First-principles data

At the B2GP-PLYP-D3(BJ)//ωB97X-D3(BJ) level, e + SnCl3(O2CH) → Cl + SnCl2(O2CH)+ + 2e (dissociative ionization, gas phase) (remark: not checked against measurements) shows a thermochemical threshold energy at 0 K of 11.38 eV.